* bare amorphous InGaZnO4, In atom (bonded to 3 C, and to O of the surface) of intact adsorbed InEt3, coverage 0.86 per nm²: PBEsol ΔSCF on r2SCAN+rVV10 geometries (remark: its lab check passed, but had no case like this; one small patch, and a learned potential made the glass; at best metastable, as a reacted form is lower) In 3d5/2 binding energy shift relative to the substrate peak -0.72 eV